Calculated properties

DFT-r2SCAN predicts that L12 Al3Mg has a rigidity modulus of 43.4 GPa, a Young's modulus of 109 GPa, a Poisson's ratio ν of 0.26, a volumetric mass density of 2.53 g/cm³, a bulk modulus (K) of 75.0 GPa and an A^U of 0.10.